When the Ra-Zn-Bi compound RaZnBi2 (I4/mmm, No. 139) is calculated with r2SCAN+rVV10, the magnetic moment per atom is 0.0 Bohr magnetons per atom.
When the cadmium manganese vanadium oxide CdMnVO4 (Imma, No. 74) is calculated with r2SCAN+U, the magnetic moment per atom is 0.9 Bohr magnetons per atom.